vdW-DF3-opt2 predicts that NaLa2TlTe4 (#10) (remark: without LO-TO splitting) has a top zone-centre optical mode of 147 1/cm.